Calculated properties

We ran r²SCAN on Pd dissolved in hexagonal ZrB2 (zirconium diboride) (P6/mmm) (chemical-potential range limited by precipitation of the pure elements or by vacancies forming spontaneously, without other compounds as competing phases) (remark: this method missed its lab check; may not be converged with the cell's size; this route is in doubt) and found that its Zr-rich equilibrium activation enthalpy of diffusion via V_Zr, with its most stable site as the zero of energy is 12.20 eV and its B-rich equilibrium activation enthalpy of diffusion via V_Zr, with its most stable site as the zero of energy is 6.21 eV.

When Ni dissolved in orthorhombic ZrSi2 (zirconium disilicide) (Cmcm) (chemical-potential range limited by precipitation of the pure elements or by vacancies forming spontaneously, without other compounds as competing phases) is calculated with r²SCAN (remark: this method missed its lab check), the Zr-rich equilibrium activation enthalpy of diffusion via V_Zr, with its most stable site as the zero of energy is 9.90 eV, the Zr-rich equilibrium activation enthalpy of diffusion via V_Si, with its most stable site as the zero of energy is 1.58 eV, the Si-rich equilibrium activation enthalpy of diffusion via V_Zr, with its most stable site as the zero of energy is 6.73 eV and the Si-rich equilibrium activation enthalpy of diffusion via V_Si, with its most stable site as the zero of energy is 3.17 eV.